Computed values

Co on W's site in free-standing monolayer 2H-WSe2
functional: rev-vdW-DF2
remark: such values missed their lab check
transition level above valence band (-1/-2): 1.96 eV
transition level below conduction band (-1/-2): -0.36 eV
transition level relative to the vacuum level (-1/-2): -3.36 eV

otherwise H-terminated Si(001)-(2×1), reaction AsH2C(CH3)3(g) → AsHC(CH3)3* + H* (dissociative adsorption) at the two atoms of one dimer (bare Si and bare Si), surface supercell of 2.36 nm²
functional: transition-state theory on rev-vdW-DF2//r2SCAN+rVV10
remark: r2SCAN+rVV10 missed its lab check on barriers
log10 of the rate constant of crossing the barrier in s⁻¹ (from the adsorbed state, 400 °C): 10.3
log10 of the rate constant of crossing the barrier in s⁻¹ (from the adsorbed state, 600 °C): 11.0
log10 of the rate constant of crossing the barrier in s⁻¹ (from the adsorbed state, 800 °C): 11.3
log10 of the rate constant of crossing the barrier in s⁻¹ (from the adsorbed state, 1000 °C): 11.6

cubic AlMo3 in Pm-3n, Al antisite on the Mo site
functional: RPBE + dilute-defect thermodynamics
remark: not checked against measurements
effective formation energy at low temperature (stoichiometric crystal): 1.26 eV

MeOH adsorbed on bare C54-TiSi2(001), coverage 0.64 × 10¹⁴ cm⁻², molecular state
functional: rev-vdW-DF2
remark: the thin slab distorts; the surface is metastable, as it has a lower form
shortest bond from adsorbate O to surface Ti: 2.17 Å

gas-phase dissociative ionization e⁻ + PdCp(NH2) → Pd(NH2)⁺ + Cp + 2 e⁻
functional: B2GP-PLYP-D3(BJ)//ωB97X-D3(BJ)
remark: not checked against measurements
thermochemical threshold energy at 0 K: 10.41 eV

an isolated pair of neutral Mo and Ru atoms, lowest electronic state found, the interaction energy over the bare nuclei's repulsion
functional: scalar-relativistic r2SCAN
remark: not checked against measurements
screening function (1.3 Å apart): 0.00173
screening function (1.4 Å apart): 0.000989
screening function (1.5 Å apart): 0.000493
screening function (1.6 Å apart): 0.000175
screening function (1.8 Å apart): -0.000131
screening function (2 Å apart): -0.000197

5-layer stack of H-MoTe2 in AbA CaC AbA CaC AbA stacking, stacking order: bottom → top, anions: uppercase
functional: rev-vdW-DF2 with spin-orbit coupling
remark: not checked against measurements
calculated band gap: 0.77 eV

I on Se's site in free-standing monolayer 1T-PtSe2
functional: HSE06
remark: the spin is unsure; such sites, shapes and spins missed their lab check
net spin moment (charge -1): 2 μB